Simulation summary

Formula, Space group, Case, Method, Remark, Result
cubic ScMnFe4, F-43m, "aluminum on the iron site (AlFe), 1 in 16", DFT-r2SCAN, -, density of states within about 0.4 eV of the Fermi energy 0.913 states/eV per atom; spin polarisation of the electronic states near the Fermi level -58.62 %; M_tot per cell 48.08 Bohr magnetons; largest atomic spin magnetic moment 3.824 Bohr magnetons
monoclinic RhPt8Pd2, C2/m, -, PET-OMAD-S (machine-learned potential), without LO-TO splitting, ω_max(Γ) 203 cm^-1
triclinic InAl3B2P6, P1, -, DFT-HSE06, -, theoretical largest energy gap near the Fermi level 1.235 eV; theoretical gap between the highest occupied and lowest unoccupied levels 1.235 eV
wolframite-type ScNbO4, P2/c, "Bi substituting for Nb, 1 in 4", DFT-HSE06, -, lattice constant a 4.832 Å; b-axis length 5.710 Å; c 5.131 Å; average distance from the dopant site to its 6 nearest neighbors 2.083 Å; relative change in volume per atom 2.043 %
tetragonal Ca2IrAgC, P4/mmm, "neutral carbon vacancy (VC), 30-atom cell", HSEsol, -, density of states within about 0.4 eV of the Fermi energy 0.314 states/eV per atom
tetragonal La2Ga2Sn, P4/mbm, "neutral lanthanum on the gallium site (LaGa), 30-atom cell", DFT-PBEsol, -, density of states within about 0.4 eV of the Fermi energy 0.683 states/eV per atom
tetragonal Mg2RhAu4, I4/mmm, "neutral rhodium on the gold site (RhAu), 28-atom cell, from the pure elements", PET-OMat-S (machine-learned potential), -, formation energy 0.8 eV
tetragonal Ag2Cu3, P4/mmm, -, DFT-HSE06, -, theoretical band gap 0.0 eV
monoclinic AlB2NSb2, Cm, -, MACE-MPA-0 (machine-learned potential), -, atomic volume 16 Å^3/atom
ZrAuZn2, -, "(110) film, about 9 Å thick, with Cd for the outermost Zn", DFT-HSE06, -, theoretical band gap 0.0 eV
cubic Rb2ReI6, Fm-3m, -, DFT-PBEsol, not the ground state, theoretical band gap 0.5 eV
tetragonal Zr2IrNi3Si4, P-4m2, "tantalum on the zirconium site (TaZr), 1 in 8", DFT-HSE06, -, ΔE_sub 1.9 eV